formula; symmetry; theory; result
Al2 Fe3 Si1; P6_3/mmc; r2SCAN with spin–orbit coupling; "orbital moments (spins along c, Fe) 0.051 μB; orbital moments (spins along a, Fe) 0.043 μB"
Au1 La1 Sn1; P6_3mc; r²SCAN; "field gradient Vzz (Au) 20.9 ×10²¹ V/m²; field gradient's asymmetry (Au) 0.00"
Al1 Ir2 Sc1; P4/mmm; r²SCAN; "field gradient Vzz (Ir) -9.34 ×10²¹ V/m²; field gradient's asymmetry (Ir) 0.08"
Ir3 Zr1; P6_3/mmc; r²SCAN; "field gradient Vzz (Ir) 7.55 ×10²¹ V/m²; field gradient's asymmetry (Ir) 0.15"